DFT results

single Si-for-Ru substitution in the terminating Al/Ru plane of RuAl(110) by rev-vdW-DF2 (remark: this method missed its lab check on pure metals) => Si_Ru defect formation energy with chemical potentials from solid Si and solid Ru -0.78 eV, E_seg (vs. equivalent site 4.2 Å deep, negative when this site is preferred) -1.54 eV